Relaxed structures from a DFT study of interstitial H in MgZn3Se4 (P-43m)

They can include metastable forms and reference structures, such as a clean host or a free molecule. Learned potentials proposed many of the starting structures, and made any amorphous part.

A periodic cell (HMg12Se48Zn36, atomic moments summing to 0.6 μB), relaxed in r2SCAN:
97
Lattice="5.7376 11.4751 5.7376 5.7376 5.7376 -11.4751 -5.7376 11.4751 -5.7376" pbc="T T T"
Se 4.262 12.944 -12.946
Se 1.468 15.743 -12.946
Se 4.289 18.692 -12.92
Se 4.255 24.411 -12.941
Zn 2.865 14.341 -11.474
Mg 0.004 17.202 -11.461
Mg 5.747 17.209 -11.459
Zn 2.84 20.093 -11.491
Mg 5.73 22.952 -11.471
Mg 5.72 5.786 -11.42
Se 4.228 10.067 -10.024
Se 1.461 12.951 -10.01
Se 7.207 12.953 -10.002
Se -1.476 15.737 -10.004
Se 4.262 15.745 -10.004
Se 1.466 18.684 -10.003
Se 7.204 18.69 -10.001
Se 4.249 21.483 -10.018
Se 7.199 24.422 -10.008
H 4.851 7.327 -9.895
Zn 5.647 8.512 -8.707
Zn 2.848 11.503 -8.582
Zn 8.582 11.462 -8.593
Zn 0.002 14.346 -8.612
Zn 5.729 14.345 -8.603
Zn 2.865 17.215 -8.605
Zn 8.598 17.209 -8.602
Zn 5.718 20.087 -8.614
Zn 2.858 22.948 -8.612
Zn 8.593 22.947 -8.605
Zn 5.727 25.809 -8.604
Se 7.155 9.952 -7.264
Se 4.233 7.191 -7.15
Se 1.464 10.007 -7.201
Se -1.455 12.938 -7.218
Se 4.269 12.952 -7.192
Se 1.467 15.746 -7.204
Se 7.199 15.744 -7.201
Se 4.262 18.684 -7.203
Se 1.462 21.479 -7.206
Se 7.181 21.488 -7.215
Se 4.257 24.414 -7.204
Mg 5.741 11.444 -5.762
Zn -2.803 14.385 -5.767
Zn 2.85 8.625 -5.706
Mg 0 11.477 -5.731
Zn 2.863 14.346 -5.729
Zn 8.592 14.331 -5.735
Mg 0.012 17.227 -5.735
Mg 5.737 17.22 -5.731
Zn 2.859 20.08 -5.732
Zn 8.593 20.096 -5.745
Mg 5.725 22.95 -5.731
Se 1.462 7.197 -4.261
Se -1.456 9.99 -4.272
Se 4.268 10.014 -4.257
Se -4.134 12.929 -4.281
Se 1.466 12.946 -4.262
Se 7.186 12.929 -4.278
Se 4.263 15.748 -4.266
Se 9.991 15.727 -4.263
Se -1.452 15.767 -4.257
Se 1.463 18.691 -4.257
Se 7.202 18.69 -4.263
Se 4.258 21.481 -4.261
Zn 2.865 5.733 -2.868
Zn 0.003 8.595 -2.867
Zn 5.729 8.6 -2.864
Zn 2.862 11.475 -2.861
Zn 0.006 14.35 -2.866
Zn 5.729 14.336 -2.874
Zn 2.862 17.214 -2.867
Zn 8.596 17.207 -2.863
Zn -0.014 20.089 -2.855
Zn 5.725 20.077 -2.863
Zn 2.851 22.938 -2.856
Zn -2.801 11.441 -2.825
Se 1.469 4.268 -1.465
Se 4.263 7.203 -1.463
Se 1.464 10.004 -1.468
Se 4.264 12.941 -1.464
Se 1.467 15.749 -1.464
Se 7.192 15.732 -1.469
Se 4.259 18.682 -1.461
Se 1.435 21.498 -1.447
Mg 0.007 5.754 -0.005
Zn 2.868 8.61 0
Mg 5.735 11.473 0.005
Zn 2.866 14.346 -0.003
Zn 8.594 14.337 0.001
Mg 5.732 17.21 -0.001
Zn 2.85 20.091 -0.007
Se 4.262 10.009 1.473
Se 7.201 12.94 1.475
Se 4.261 15.749 1.471
Zn 5.732 14.347 2.861
Se 4.261 12.954 4.262

A periodic cell (HMg12Se48Zn36, charge +1), relaxed in r2SCAN with forces of up to 0.17 eV/Å left:
97
Lattice="5.7376 11.4751 5.7376 5.7376 5.7376 -11.4751 -5.7376 11.4751 -5.7376" pbc="T T T"
Se 1.463 15.751 -12.949
Zn 2.495 19.711 -11.93
Zn 2.859 14.341 -11.486
Mg -0.032 17.186 -11.472
Mg 5.751 17.203 -11.459
Zn 2.891 8.582 -11.444
Mg 0.001 11.477 -11.435
H 3.493 20.721 -10.295
Se 4.261 10.027 -10.019
Se 1.472 12.958 -9.998
Se 4.277 15.733 -10.021
Se -1.476 15.75 -9.977
Se 1.468 18.692 -10.013
Se 7.189 24.405 -9.997
Se 4.464 21.687 -9.714
Zn 5.68 8.59 -8.662
Zn 2.862 11.48 -8.605
Zn -0.005 14.338 -8.594
Zn 5.742 14.342 -8.608
Zn 2.899 17.185 -8.619
Zn 8.615 17.197 -8.595
Zn 5.728 25.831 -8.613
Zn 5.874 20.002 -8.448
Zn 2.785 23.099 -8.444
Se 7.156 10.046 -7.275
Se 4.267 7.2 -7.21
Se 1.464 10.002 -7.218
Se -1.478 12.938 -7.209
Se 4.277 12.944 -7.212
Se 7.197 15.744 -7.203
Se 1.475 15.757 -7.218
Se 4.258 18.673 -7.196
Se 10.004 18.68 -7.206
Se 1.457 21.475 -7.199
Se 7.257 21.507 -7.144
Se 4.292 24.479 -7.135
Zn 2.858 8.605 -5.756
Mg 0 11.471 -5.753
Zn -2.88 14.344 -5.758
Zn 2.877 14.348 -5.759
Mg 0.007 17.226 -5.757
Zn 2.845 2.902 -5.694
Mg -0.003 5.74 -5.737
Mg 5.726 11.49 -5.72
Zn 8.602 14.355 -5.739
Mg 5.736 17.203 -5.724
Zn 2.864 20.082 -5.716
Se 1.468 7.211 -4.278
Se -1.465 9.98 -4.304
Se 4.245 10.024 -4.287
Se -4.273 12.942 -4.28
Se 1.473 12.945 -4.297
Se 7.2 12.961 -4.26
Se 4.262 15.737 -4.27
Se 10 15.745 -4.273
Se -1.468 15.75 -4.301
Se 1.461 18.679 -4.268
Se 7.2 18.674 -4.262
Se 4.262 21.476 -4.258
Zn -2.851 5.737 -2.87
Zn 2.859 5.754 -2.866
Zn 0.001 8.602 -2.879
Zn 5.694 8.65 -2.881
Zn -2.88 11.418 -2.933
Zn 2.854 11.489 -2.871
Zn 0.018 14.366 -2.932
Zn 5.717 14.354 -2.852
Zn 2.868 17.21 -2.88
Zn 8.595 17.202 -2.87
Zn -0.003 20.091 -2.88
Zn 5.726 20.068 -2.863
Zn 2.855 22.942 -2.864
Se 1.464 4.276 -1.477
Se -1.468 7.216 -1.473
Se 4.273 7.223 -1.478
Se 1.46 10.016 -1.48
Se -1.431 12.895 -1.542
Se 4.262 12.939 -1.464
Se 1.47 15.722 -1.486
Se 7.2 15.746 -1.463
Se -1.492 18.689 -1.49
Se 4.259 18.666 -1.471
Se 1.459 21.473 -1.465
Mg 0.042 17.26 -0.092
Mg 0.001 5.745 -0.014
Zn 2.865 8.62 -0.016
Mg 5.729 11.479 0.012
Zn 2.88 14.346 0.003
Zn 2.856 20.061 -0.013
Se 1.466 7.22 1.447
Se 4.262 10.006 1.465
Se 1.479 12.943 1.478
Se 7.196 12.942 1.478
Se 4.267 15.745 1.467
Zn 2.889 5.757 2.807
Zn 5.731 14.344 2.869
Mg 5.732 11.471 5.731

A periodic cell (HMg6Se24Zn18, charge +1), relaxed in r2SCAN with forces of up to 0.17 eV/Å left:
49
Lattice="-5.7376 -5.7376 5.7376 -5.7376 5.7376 5.7376 -5.7376 0 -11.4751" pbc="T T T"
Se -7.281 1.405 -7.169
Zn -8.625 -2.876 -5.747
Mg -5.742 -0.045 -5.723
Zn -8.686 2.862 -5.722
Se -10.03 -4.319 -4.275
Se -7.222 -1.513 -4.255
Se -10.049 1.43 -4.255
Se -4.299 1.426 -4.234
Zn -11.947 -3.281 -3.29
Zn -8.539 0.048 -2.934
Zn -11.517 2.83 -2.854
Zn -5.77 2.835 -2.854
Zn -2.899 -0.055 -2.84
H -10.594 -2.306 -1.907
Se -7.239 -4.295 -1.455
Se -12.989 1.427 -1.464
Se -4.293 -1.502 -1.434
Se -7.216 1.448 -1.434
Se -10.047 4.208 -1.444
Se -9.786 -1.296 -1.18
Mg -5.747 -0.033 0.023
Zn -8.628 2.839 0.029
Mg -11.594 0.051 0.127
Zn -8.482 -2.979 0.185
Se -13.01 -1.515 1.502
Se -4.295 1.441 1.482
Se -10.018 1.45 1.51
Se -7.239 4.244 1.48
Se -7.171 -1.478 1.554
Zn -5.744 -2.939 2.909
Zn -14.392 -0.059 2.936
Zn -2.937 -0.07 2.866
Zn -8.63 -0.034 2.906
Zn -11.479 2.846 2.907
Zn -5.794 2.82 2.858
Se -7.241 -4.312 4.287
Se -10.064 -1.487 4.26
Se -4.301 -1.513 4.288
Se -7.241 1.446 4.286
Se -4.317 4.215 4.257
Zn -8.701 -2.917 5.682
Mg -5.757 -0.021 5.716
Mg -5.773 5.666 5.719
Mg -11.509 -0.031 5.754
Zn -8.633 2.832 5.761
Se -7.308 -1.463 7.141
Se -10.036 1.432 7.217
Se -7.233 4.234 7.224
Zn -8.68 -0.033 8.635

A periodic cell (HMg6Se24Zn18, charge +1), relaxed in HSE06 with forces of up to 0.22 eV/Å left:
49
Lattice="-5.7376 -5.7376 5.7376 -5.7376 5.7376 5.7376 -5.7376 0 -11.4751" pbc="T T T"
Se -7.26 1.416 -7.165
Zn -8.468 -2.79 -5.879
Mg -5.703 0.003 -5.719
Zn -8.649 2.865 -5.707
Se -9.732 -4.497 -4.498
Se -7.194 -1.461 -4.279
Se -10.025 1.462 -4.271
H -10.382 -3.55 -3.569
Zn -8.599 0.02 -2.901
Zn -2.867 -0.022 -2.866
Zn -5.721 2.839 -2.851
Zn -11.457 2.883 -2.888
Zn -11.942 -2.469 -2.48
Se -7.199 -4.259 -1.468
Se -10.003 -1.47 -1.474
Se -4.277 -1.459 -1.458
Se -12.888 1.432 -1.512
Se -7.217 1.458 -1.468
Se -10.006 4.27 -1.465
Zn -8.613 -2.903 0.028
Mg -11.428 0.033 0.028
Mg -5.759 -0.011 -0.008
Zn -8.596 2.867 0.009
Se -12.881 -1.512 1.427
Se -10.001 -4.286 1.484
Se -7.228 -1.461 1.457
Se -1.483 -1.467 1.479
Se -9.992 1.484 1.486
Se -4.31 1.466 1.46
Se -7.199 4.274 1.465
Zn -2.925 -0.006 2.826
Zn -5.766 -2.855 2.855
Zn -14.195 -0.132 2.945
Zn -8.609 -0.004 2.88
Zn -11.46 2.876 2.873
Zn -5.758 2.868 2.872
Se -7.228 -4.251 4.263
Se -10.029 -1.458 4.272
Se -4.286 -1.466 4.267
Se -7.209 1.465 4.279
Zn -8.669 -2.896 5.719
Mg -11.485 0.003 5.743
Mg -5.729 0.018 5.725
Zn -8.615 2.869 5.728
Mg -5.838 5.68 5.668
Se -7.277 -1.413 7.157
Se -10.045 1.5 7.188
Zn -8.675 0.058 8.584
Se -10.005 -1.46 10.005

A periodic cell (HMg6Se24Zn18, net moment 1 μB), relaxed in HSE06 with forces of up to 0.10 eV/Å left:
49
Lattice="-5.7376 -5.7376 5.7376 -5.7376 5.7376 5.7376 -5.7376 0 -11.4751" pbc="T T T"
Se -7.206 -1.457 -9.989
Zn -8.613 0.007 -8.586
Se -7.234 1.462 -7.146
Zn -8.559 -2.823 -5.761
Mg -11.488 -5.68 -5.684
Mg -11.475 0.027 -5.732
Mg -5.716 0.014 -5.72
Zn -8.627 2.904 -5.712
Se -9.886 -4.283 -4.28
Se -7.18 -1.45 -4.26
Se -10.007 1.475 -4.257
H -12.402 -4.15 -4.157
Zn -11.551 -2.956 -2.956
Zn -8.623 -0.022 -2.859
Zn -2.857 0.001 -2.858
Zn -11.466 2.88 -2.865
Zn -5.734 2.85 -2.855
Zn -14.37 0.029 -2.83
Se -10.051 -1.514 -1.515
Se -4.266 -1.455 -1.457
Se -12.919 1.477 -1.459
Se -7.215 1.455 -1.459
Se -9.999 4.282 -1.456
Se -7.177 -4.259 -1.443
Se -15.77 -1.435 -1.434
Zn -8.622 -2.854 -0.018
Mg -11.458 -0.021 -0.018
Mg -5.731 0.014 0.013
Zn -8.6 2.869 0.009
Se -9.99 -4.264 1.477
Se -12.915 -1.471 1.475
Se -7.217 -1.45 1.457
Se -10.011 1.461 1.458
Se -4.269 1.483 1.482
Se -7.199 4.276 1.474
Zn -5.756 -2.85 2.865
Zn -14.279 -0.025 2.911
Zn -8.613 0.002 2.874
Zn -11.46 2.868 2.871
Zn -5.732 2.885 2.886
Se -7.207 -4.249 4.277
Se -10.021 -1.46 4.274
Se -4.289 -1.46 4.285
Se -7.208 1.477 4.272
Zn -8.608 -2.847 5.748
Zn -8.6 2.881 5.744
Mg -11.46 0.007 5.761
Se -7.237 -1.404 7.205
Se -10.011 1.491 7.218

A periodic cell (HMg6Se24Zn18, charge -1), relaxed in HSE06:
49
Lattice="-5.7376 -5.7376 5.7376 -5.7376 5.7376 5.7376 -5.7376 0 -11.4751" pbc="T T T"
Zn -8.596 -0.001 -8.579
Se -10.014 -1.473 -7.162
Se -7.276 1.464 -7.098
Zn -8.519 -2.819 -5.719
Mg -11.448 0.031 -5.7
Mg -5.7 0.042 -5.739
Zn -8.65 2.958 -5.706
Mg -11.626 -5.507 -5.51
H -12.77 -4.371 -4.416
Se -9.792 -4.262 -4.241
Se -7.137 -1.411 -4.244
Se -9.962 1.473 -4.238
Se -12.95 4.201 -4.212
Zn -11.933 -3.369 -3.369
Zn -5.707 -2.851 -2.855
Zn -2.86 0.013 -2.901
Zn -14.387 0.031 -2.757
Zn -8.618 -0.043 -2.789
Zn -11.443 2.839 -2.846
Se -10.057 -1.535 -1.551
Se -7.174 1.485 -1.466
Se -9.977 4.29 -1.459
Se -7.138 -4.241 -1.411
Se -4.238 -1.441 -1.446
Se -12.891 1.467 -1.417
Se -15.851 -1.347 -1.335
Zn -8.62 -2.771 -0.057
Mg -11.375 -0.044 -0.031
Mg -5.706 0.047 0.015
Zn -8.581 2.872 0.005
Se -9.966 -4.235 1.441
Se -12.881 -1.453 1.473
Se -7.184 -1.423 1.453
Se -9.986 1.479 1.476
Se -4.277 1.505 1.514
Se -7.18 4.276 1.47
Zn -11.435 -2.865 2.864
Zn -5.731 -2.831 2.853
Zn -14.232 -0.001 2.919
Zn -8.587 0.007 2.882
Zn -5.706 2.93 2.932
Se -7.214 -4.235 4.184
Se -9.985 -1.465 4.28
Se -7.179 1.476 4.282
Zn -8.543 -2.885 5.775
Mg -11.429 0 5.762
Zn -8.586 2.854 5.755
Se -7.263 -1.34 7.217
Se -10 1.482 7.234

A periodic cell (HMg6Se24Zn18, net moment 1 μB), relaxed in HSE06 with forces of up to 0.14 eV/Å left:
49
Lattice="-5.7376 -5.7376 5.7376 -5.7376 5.7376 5.7376 -5.7376 0 -11.4751" pbc="T T T"
Se -7.265 1.453 -7.15
Zn -8.502 -2.837 -5.837
Mg -5.74 0.011 -5.732
Zn -8.637 2.878 -5.715
Se -9.634 -4.628 -4.622
Se -7.212 -1.455 -4.268
Se -10.014 1.462 -4.273
H -10.674 -3.574 -3.637
Zn -5.746 -2.851 -2.857
Zn -8.621 0.006 -2.861
Zn -2.854 -0.016 -2.858
Zn -5.697 2.819 -2.852
Zn -11.441 2.898 -2.91
Zn -11.69 -2.653 -2.673
Se -7.213 -4.254 -1.459
Se -4.275 -1.458 -1.456
Se -12.879 1.477 -1.545
Se -7.209 1.462 -1.457
Se -10.007 4.286 -1.466
Se -10.013 -1.386 -1.386
Zn -8.629 -2.861 0.013
Mg -5.759 -0.015 0
Mg -11.502 0.059 0.047
Zn -8.614 2.87 0
Se -4.286 1.445 1.447
Se -9.986 -4.301 1.472
Se -12.869 -1.542 1.464
Se -7.226 -1.456 1.479
Se -1.478 -1.446 1.47
Se -10.014 1.496 1.493
Se -7.201 4.265 1.462
Zn -5.748 2.837 2.844
Zn -5.764 -2.845 2.882
Zn -14.228 -0.099 2.9
Zn -8.625 0.005 2.883
Zn -2.894 0.008 2.873
Se -4.282 4.232 4.227
Se -7.218 -4.255 4.283
Se -10.024 -1.463 4.282
Se -4.284 -1.46 4.286
Se -7.214 1.467 4.28
Mg -11.489 0.011 5.741
Zn -8.611 2.874 5.744
Mg -5.774 5.673 5.662
Zn -8.628 -2.862 5.754
Mg -5.752 0.006 5.752
Se -7.295 -1.384 7.201
Se -10.056 1.509 7.199
Zn -8.675 0.058 8.61

A periodic cell (HMg6Se24Zn18, charge +1), relaxed in DD-RSH-CAM with forces of up to 0.37 eV/Å left:
49
Lattice="-5.7376 -5.7376 5.7376 -5.7376 5.7376 5.7376 -5.7376 0 -11.4751" pbc="T T T"
Se -7.251 1.412 -7.164
Zn -8.465 -2.789 -5.88
Mg -5.705 0.002 -5.72
Zn -8.646 2.867 -5.708
Se -9.747 -4.491 -4.5
Se -7.188 -1.458 -4.282
Se -10.028 1.457 -4.278
H -10.397 -3.55 -3.565
Zn -8.596 0.023 -2.902
Zn -2.869 -0.015 -2.865
Zn -11.455 2.883 -2.887
Zn -5.722 2.845 -2.85
Zn -11.935 -2.473 -2.486
Se -7.195 -4.264 -1.459
Se -10.004 -1.465 -1.472
Se -4.28 -1.455 -1.455
Se -12.884 1.423 -1.51
Se -7.211 1.454 -1.463
Se -10.01 4.275 -1.46
Zn -8.615 -2.9 0.029
Mg -11.427 0.03 0.026
Mg -5.758 -0.013 -0.009
Zn -8.597 2.866 0.009
Se -12.88 -1.502 1.424
Se -10.011 -4.288 1.477
Se -7.224 -1.455 1.452
Se -1.477 -1.464 1.475
Se -9.998 1.477 1.48
Se -4.315 1.459 1.456
Se -7.198 4.28 1.462
Zn -2.922 -0.006 2.826
Zn -5.768 -2.855 2.856
Zn -14.201 -0.124 2.946
Zn -8.608 -0.003 2.88
Zn -11.46 2.873 2.874
Zn -5.757 2.869 2.871
Se -7.219 -4.257 4.271
Se -10.032 -1.451 4.278
Se -4.291 -1.462 4.271
Se -7.202 1.46 4.284
Zn -8.67 -2.9 5.717
Mg -11.485 0.002 5.744
Mg -5.73 0.014 5.726
Zn -8.614 2.867 5.728
Mg -5.837 5.678 5.67
Se -7.27 -1.418 7.149
Se -10.05 1.494 7.185
Zn -8.673 0.052 8.579
Se -10.009 -1.456 10.01

A periodic cell (HMg6Se24Zn18, net moment 1 μB), relaxed in DD-RSH-CAM:
49
Lattice="-5.7376 -5.7376 5.7376 -5.7376 5.7376 5.7376 -5.7376 0 -11.4751" pbc="T T T"
Se -7.198 -1.465 -9.999
Zn -8.6 0.016 -8.597
Se -10.017 -1.441 -7.19
Se -7.209 1.467 -7.154
Zn -8.574 -2.83 -5.753
Mg -11.491 -5.688 -5.689
Mg -11.476 0.021 -5.73
Mg -5.721 0.013 -5.722
Zn -8.622 2.896 -5.719
Se -9.933 -4.269 -4.266
Se -7.185 -1.444 -4.266
Se -10.01 1.465 -4.266
H -12.463 -4.238 -4.241
Zn -11.521 -2.908 -2.908
Zn -5.728 -2.863 -2.865
Zn -8.614 -0.009 -2.855
Zn -2.863 0.001 -2.863
Zn -11.464 2.873 -2.862
Zn -5.729 2.863 -2.859
Zn -14.363 0.025 -2.836
Se -10.042 -1.485 -1.487
Se -7.197 1.461 -1.457
Se -7.181 -4.263 -1.442
Se -4.274 -1.451 -1.45
Se -15.776 -1.428 -1.427
Se -12.921 1.469 -1.449
Se -10.007 4.286 -1.449
Zn -8.613 -2.85 -0.008
Mg -11.461 -0.007 -0.005
Mg -5.733 0.012 0.01
Zn -8.599 2.87 0.008
Se -10 -4.266 1.467
Se -12.918 -1.46 1.465
Se -7.201 -1.448 1.462
Se -10.014 1.465 1.462
Se -4.28 1.474 1.473
Se -7.192 4.282 1.467
Zn -5.744 -2.85 2.872
Zn -14.298 -0.015 2.904
Zn -8.611 0.003 2.875
Zn -5.734 2.883 2.885
Se -7.199 -4.263 4.271
Se -10.013 -1.457 4.291
Se -7.202 1.469 4.28
Zn -8.604 2.874 5.745
Zn -8.596 -2.858 5.753
Mg -11.465 0.007 5.755
Se -7.213 -1.414 7.211
Se -10.019 1.477 7.212

A periodic cell (HMg6Se24Zn18, charge -1), relaxed in DD-RSH-CAM:
49
Lattice="-5.7376 -5.7376 5.7376 -5.7376 5.7376 5.7376 -5.7376 0 -11.4751" pbc="T T T"
Zn -8.582 0.011 -8.593
Se -10.015 -1.457 -7.164
Se -7.267 1.463 -7.087
Zn -8.52 -2.812 -5.723
Mg -11.445 0.033 -5.702
Mg -5.7 0.043 -5.737
Zn -8.651 2.964 -5.706
Mg -11.642 -5.497 -5.501
H -12.778 -4.368 -4.413
Se -9.797 -4.267 -4.249
Se -7.13 -1.404 -4.249
Se -9.964 1.466 -4.246
Se -12.942 4.196 -4.218
Zn -11.911 -3.342 -3.344
Zn -2.861 0.011 -2.904
Zn -14.39 0.032 -2.75
Zn -8.626 -0.05 -2.793
Zn -11.439 2.834 -2.845
Se -10.085 -1.545 -1.562
Se -7.174 1.473 -1.464
Se -9.985 4.296 -1.451
Se -7.132 -4.248 -1.403
Se -4.245 -1.435 -1.439
Se -12.884 1.461 -1.408
Se -15.868 -1.332 -1.318
Zn -8.627 -2.774 -0.064
Mg -11.377 -0.049 -0.036
Mg -5.708 0.048 0.014
Zn -8.582 2.868 0.004
Se -9.972 -4.241 1.435
Se -7.183 -1.418 1.439
Se -12.872 -1.447 1.469
Se -9.993 1.467 1.468
Se -4.291 1.501 1.509
Se -7.174 4.279 1.46
Zn -5.728 -2.825 2.848
Zn -11.433 -2.868 2.868
Zn -14.233 0 2.922
Zn -8.589 0.003 2.885
Zn -11.444 2.884 2.882
Zn -5.707 2.934 2.936
Se -7.204 -4.241 4.178
Se -9.983 -1.469 4.297
Se -7.172 1.467 4.285
Zn -8.526 -2.898 5.786
Mg -11.426 -0.003 5.762
Zn -8.586 2.849 5.751
Se -7.253 -1.325 7.214
Se -10.004 1.473 7.228

A periodic cell (HMg6Se24Zn18, net moment 1 μB), relaxed in DD-RSH-CAM with forces of up to 0.32 eV/Å left:
49
Lattice="-5.7376 -5.7376 5.7376 -5.7376 5.7376 5.7376 -5.7376 0 -11.4751" pbc="T T T"
Se -7.259 1.444 -7.145
Zn -8.506 -2.836 -5.835
Mg -5.739 0.01 -5.73
Zn -8.637 2.88 -5.716
Se -9.647 -4.631 -4.624
Se -7.205 -1.449 -4.273
Se -10.019 1.455 -4.28
H -10.653 -3.588 -3.654
Zn -5.746 -2.85 -2.856
Zn -8.62 0.008 -2.861
Zn -2.854 -0.015 -2.858
Zn -5.696 2.818 -2.851
Zn -11.44 2.899 -2.911
Zn -11.693 -2.645 -2.665
Se -7.207 -4.259 -1.453
Se -12.872 1.472 -1.538
Se -7.203 1.457 -1.451
Se -10.015 4.292 -1.457
Se -4.28 -1.453 -1.45
Se -10.016 -1.377 -1.377
Zn -8.628 -2.861 0.013
Mg -5.76 -0.016 -0.001
Mg -11.502 0.061 0.05
Zn -8.615 2.87 0
Se -4.292 1.437 1.44
Se -9.99 -4.308 1.466
Se -12.863 -1.535 1.46
Se -7.221 -1.45 1.473
Se -1.473 -1.441 1.464
Se -10.019 1.493 1.489
Se -7.196 4.271 1.455
Zn -5.75 2.833 2.841
Zn -5.764 -2.845 2.882
Zn -14.231 -0.095 2.902
Zn -8.625 0.007 2.883
Zn -2.895 0.009 2.873
Se -4.289 4.234 4.228
Se -7.213 -4.261 4.289
Se -10.03 -1.456 4.289
Se -4.293 -1.454 4.292
Se -7.209 1.461 4.285
Mg -11.489 0.011 5.741
Zn -8.611 2.873 5.744
Mg -5.775 5.672 5.662
Zn -8.629 -2.863 5.753
Mg -5.753 0.006 5.751
Se -7.29 -1.378 7.193
Se -10.062 1.503 7.193
Zn -8.675 0.061 8.611
